Computed values

A surface Co atom (bonded to 9 Co, and to W of the adsorbate; 0.1 Å below the adsorbate-free surface's top heavy atom) beside the adsorbed product of the step WCl5 → WCl4* + Cl* on bare (0001)-oriented cobalt surface (surface coverage 1.19 nm⁻²) was studied in r2SCAN ΔSCF on r2SCAN+rVV10 geometries (remark: its lab check passed, but had no case like this; the program warned about the relaxation's electronic state; the product may have lower forms; about the mean of a spin-split line), where its Co 2p3/2 chemical shift referenced to the substrate's own Co 2p3/2 line equals 0.26 eV, its initial-state part of BE(Co 2p3/2) − BE(substrate Co 2p3/2) equals 0.15 eV and its Co 2p3/2 XPS shift due to final-state effects, measured from the substrate's own peak equals 0.11 eV.